First-principles data

compound & system & functional & remark & energy of the unreacted molecule adjacent to the bond vs. the isolated molecule and guest-free glass [eV] \\
\hline
GeS2 with an amorphous structure & reaction S-S + H2O → S-OH + H-S of one molecule with one S-S bond, at one 2.05 Å bond picked as typical, with the attacked S bonded to 1 S and 1 Ge, and the leaving S to 1 S and 1 Ge at an angle of 101° to the bond & r2SCAN+rVV10 & not checked against measurements; a learned potential made the glass & -0.38 \\